Computed values

compound & space group & system & functional & remark & result \\
\hline
Na3Ag2Cl5 & Immm & neutral Ag vacancy, 30-atom cell & hybrid DFT (HSE06) & doubtful & total spin magnetic moment of the cell 1 μ_B \\
GaIn2Sb3 & Imm2, no. 44 & (010) surface, thickness t = 20.3 Å & DFT (r2SCAN) & - & computed band-gap energy 0.45 eV \\